compound, space group, method, ε2^inter(0.5 eV), ε2^inter(0.75 eV), ε2^inter(1 eV), ε2^inter(1.25 eV), ε2^inter(1.5 eV), ε2^inter(2 eV)
SnHf4C2Sb, P-6m2, r2SCAN, 43, 37, 31, 28, 22, 13
ZnLa6Se5, C2/m, r²SCAN+rVV10, 36, 39, 32, 15, 7.4, 4.7